First-principles data

We ran r²SCAN on MoPt6Zn (P4/mmm) and found that its C11 is 358 GPa, its C12 is 205 GPa, its C13 is 207 GPa, its C33 is 345 GPa, its C44 is 116 GPa and its C66 is 121 GPa.
We ran r²SCAN on IrZnGa₂ (Cmcm, No. 63) and found that its C11 is 149 GPa, its C12 is 99.4 GPa, its C13 is 99.4 GPa, its C22 is 291 GPa, its C23 is 98.0 GPa and its C33 is 249 GPa.
We ran r2SCAN+U on SnV₃O₈ (Cm, No. 8) and found that its C44 is 45.7 GPa, its C55 is 41.7 GPa, its C66 is 40.9 GPa, its C15 is 0.7 GPa, its C25 is -0.8 GPa and its C35 is 6.1 GPa.
When TiVZn (P21/m) is calculated with r²SCAN, the C46 is 7.8 GPa.
When Fe₂Co₃Ga (P-3m1, No. 164) is calculated with r²SCAN, the C11 is 387 GPa, the C12 is 133 GPa, the C13 is 107 GPa, the C33 is 409 GPa, the C44 is 98.3 GPa and the C14 is 38.7 GPa.
We ran r²SCAN on NiSn₄ (Ccce, No. 68) and found that its C44 is 22.3 GPa, its C55 is 25.3 GPa and its C66 is 25.6 GPa.
We ran r²SCAN on La₄ZnIn₂ (R-3m, No. 166) and found that its C11 is 63.2 GPa, its C12 is 33.2 GPa, its C13 is 25.5 GPa, its C33 is 64.1 GPa, its C44 is 10.5 GPa and its C14 is -1.1 GPa.
We ran r²SCAN on LaPtF7 (P21/c) and found that its C46 is -18.6 GPa.
We ran r²SCAN on Mg₂ZnGa (Amm2, No. 38) and found that its C11 is 132 GPa, its C12 is 36.7 GPa, its C13 is 27.9 GPa, its C22 is 57.4 GPa, its C23 is 44.7 GPa and its C33 is 122 GPa.
We ran r2SCAN+rVV10 on MnC₁₀O₂N₈H₈ (P-1, No. 2) and found that its C11 is 20.1 GPa, its C12 is 9.4 GPa, its C13 is 16.8 GPa, its C22 is 21.4 GPa, its C23 is 20.2 GPa and its C33 is 88.2 GPa.
When VMoSi₄ (C2/m, No. 12) is calculated with r²SCAN, the C44 is 206 GPa, the C55 is 188 GPa, the C66 is 216 GPa, the C15 is -5.8 GPa, the C25 is -22.8 GPa and the C35 is 65.7 GPa.
We ran r²SCAN on V₅Ni₄Pd (P4/mmm, No. 123) and found that its C11 is 347 GPa, its C12 is 73.1 GPa, its C13 is 154 GPa, its C33 is 334 GPa, its C44 is 130 GPa and its C66 is 29.4 GPa.
We ran r²SCAN on Co₂ZnSn₄ (R-3m, No. 166) and found that its C11 is 159 GPa, its C12 is 65.5 GPa, its C13 is 59.2 GPa, its C33 is 177 GPa, its C44 is 44.9 GPa and its C14 is -11.1 GPa.
When ScHfNb (P4/nmm, No. 129) is calculated with r²SCAN, the C11 is 168 GPa, the C12 is 47.4 GPa, the C13 is 71.2 GPa, the C33 is 113 GPa, the C44 is 42.2 GPa and the C66 is 44.5 GPa.
When Sr2ScTaO6 (P21/c) is calculated with r²SCAN, the C46 is 0.4 GPa.
We ran r²SCAN on ScAu4Zn2Al (R-3m) and found that its C11 is 190 GPa, its C12 is 108 GPa, its C13 is 98.5 GPa, its C33 is 116 GPa, its C44 is 21.3 GPa and its C14 is -8.6 GPa.
We ran r2SCAN+rVV10 on YAgP₂S₆ (P-31c, No. 163) and found that its C11 is 76.9 GPa, its C12 is 34.4 GPa, its C13 is 9.9 GPa, its C33 is 29.6 GPa, its C44 is 9.4 GPa and its C15 is -3.2 GPa.
When FeCoB (Fmmm, No. 69) is calculated with r²SCAN, the C44 is 142 GPa, the C55 is 164 GPa and the C66 is 141 GPa.
We ran r²SCAN on La₂PtCuGe₂ (P-6m2, No. 187) and found that its C11 is 165 GPa, its C12 is 88.4 GPa, its C13 is 54.4 GPa, its C33 is 123 GPa and its C44 is 39.3 GPa.
When LaFeGeSi (P21/m) is calculated with r²SCAN, the C46 is 2.6 GPa.
We ran r²SCAN on CuSnF₆ (P-1, No. 2) and found that its C11 is 59.2 GPa, its C12 is -3.4 GPa, its C13 is 29.1 GPa, its C22 is 43.0 GPa, its C23 is 25.2 GPa and its C33 is 87.4 GPa.
When Mg₅Ga₄ (C2/m, No. 12) is calculated with r²SCAN, the C46 is 2.0 GPa.
We ran r2SCAN+rVV10 on Ba₁₁Ta₆S₂₆ (P1, No. 1) and found that its C45 is 1.0 GPa, its C46 is -2.0 GPa and its C56 is 3.6 GPa.
When CuBe (Pm-3m, No. 221) is calculated with r²SCAN, the C11 is 204 GPa, the C12 is 132 GPa and the C44 is 136 GPa.